Computed values

According to PBE+D3(BJ), substitutional aluminum on the silicon site in Zn2SiGeAs4 in I-4, no. 82 (1 in every 4 substituted) (remark: doubtful: it includes the strain energy of another functional's geometry) has a ΔE_sub of 0.0 eV.

According to optB88-vdW, substitutional oxygen on the nitrogen site in Ge3N4 in I-43d, no. 220 (1 in every 16 substituted) (remark: doubtful: it includes the strain energy of another functional's geometry) has a ΔE_sub of -0.8 eV.